DFT results

| compound | symmetry | system | method | remark | E_a of the net-transport (non-tracer) diffusivity of Mo at 300 °C [eV] | log10 of the mass-transport (non-tracer) diffusion coefficient of Mo in cm²/s at 100 °C | log10 of the mass-transport (non-tracer) diffusion coefficient of Mo in cm²/s at 300 °C | log10 of the mass-transport (non-tracer) diffusion coefficient of Mo in cm²/s at 400 °C | Arrhenius prefactor of the net-transport (non-tracer) diffusivity of Mo [cm²/s] | diffusion activation volume of Mo, net mass transport rather than tracer [atomic volumes] |
|---|---|---|---|---|---|---|---|---|---|---|
| Mo₃Al | Pm-3n, no. 223 | stoichiometric composition | r2SCAN + transition-state theory with r2SCAN vibrations | this method missed its lab check on diffusion in compounds; a lower path may exist | 4.78 | -65.4 | -42.9 | -36.6 | 0.2 | 0.69 |